Calculations on the reaction Si-O + HF → Si-F + H-O of one molecule with one Si-O bond in SiO2 glass with six Si atoms per OH group (represented by Si36O75H6) (scission of a representative 1.62 Å bond, with 4 O around the attacked silicon and 2 Si subtending 142° at the leaving oxygen) with PBE0-D3(BJ) on r2SCAN+rVV10 geometries (remark: the glass is a bond-switching model) yield a calculated gamma-point energy gap of the simulation cell before exposure to the molecule of 8.32 eV, a calculated HOMO–LUMO gap of the reactant-complex cell at Γ of 8.27 eV, a calculated E_LUMO − E_HOMO at Γ for the TS cell of 8.09 eV and a calculated product-state energy gap of the cell at the Gamma point of 8.20 eV. With HSE06 on r2SCAN geometries, we obtain for SnO2 (P42/mnm) with Ta on 6.25% of the Sn sites (1.7×10²¹ cm⁻³) (periodic array of neutral dopants, at the undoped r2SCAN lattice, no spin-orbit coupling) (remark: not checked against measurements) a doped-to-undoped band velocity ratio at the Fermi surface, corrected for supercell band folding of 0.85, a spectral weight of the band crossing EF after unfolding of 73 %, a Ta-projected weight of the band at EF of 8.2 % and a site-projected band weight at the Fermi surface (replaced atom, before doping) of 3.3 %. With ωB97M-V without VV10//ωB97X-D3(BJ), we obtain for gaseous InMe(Me-amd) (name: (N,N'-dimethylacetamidinato)(methyl)indium) a μ of 2.47 D. With PW6B95-D3(BJ)//ωB97X-D3(BJ), we obtain for the gas-phase oxygen atom transfer reaction RuO4 + CO → RuO3 + CO2 (remark: the same calculation in ωB97M-V missed its lab check on transition metals' reaction enthalpies) a ΔrH(298 K) of -195.2 kJ mol⁻¹.